DFT results

Q: What does r²SCAN0 give for Cu2ZnGeS2Se2 (Fmm2)?
A: The volume is 20.1 Å³ per atom.

Task: estimate the rMS-RPBEl result for ZnSnH6 (R-3) (remark: doubtful).
Answer: volume 12.2 Å³ per atom

Q: What does r²SCAN+D3(BJ) give for BiSF (P63mc)?
A: The volume is 21.3 Å³ per atom.

Q: What does LDA give for LaCuCoP2 (I-4m2)?
A: The volume is 15.0 Å³ per atom.

Q: What does PBEsol give for Mo2AsN (Pmm2)?
A: The volume is 12.9 Å³ per atom.

Q: What does r2SCAN give for Sr7In3O2 (Cmmm)?
A: The volume is 28.7 Å³ per atom.

Task: estimate the TM result for Nb8Al (C2/m).
Answer: volume 17.6 Å³ per atom

Q: What does PET-OMat-S (machine-learned potential) give for ordered Cd0.5Zn0.5Te (Pna21) (-2.4% uniaxial strain along [001])?
A: The volume is 32.4 Å³ per atom.

Task: estimate the PET-OMat-S (machine-learned potential) result for Ag2CdSnTe4 (I-42m) (-1% uniaxial strain along [001]).
Answer: volume 34.9 Å³ per atom

Task: estimate the PET-OMat-S (machine-learned potential) result for PrAg2Ga2 (I4/mmm).
Answer: volume 21.1 Å³ per atom

Q: What does PBEsol give for Hf6SnBi2 (P-62c)?
A: The volume is 22.3 Å³ per atom.

Task: estimate the PBEsol result for Ta2Co3NiSi6 (R3m) (at 6 GPa).
Answer: volume 13.3 Å³ per atom